Computed values

Formula, Symmetry, Method, Result
orthorhombic AgAuZn₃, Pnma, r2SCAN meta-GGA, theoretical band gap 0.00 eV
cubic V₃Zn₂C, P4₁32, r2SCAN meta-GGA, interband ε2 (0.5 eV) 44; interband ε2 (0.75 eV) 35; interband ε2 (1 eV) 37; interband ε2 (1.25 eV) 34; interband ε2 (1.5 eV) 33; interband ε2 (2 eV) 21
tetragonal V₄Rh₅Cu, P4/mmm, r2SCAN meta-GGA, mean Bader basin volume (V) 9.7 Å³; mean Bader basin volume (Rh) 16.8 Å³; mean Bader basin volume (Cu) 11.2 Å³
tetragonal Ti₄MnCo₅, P4/mmm, r2SCAN meta-GGA, states at the Fermi level 0.44 per eV per atom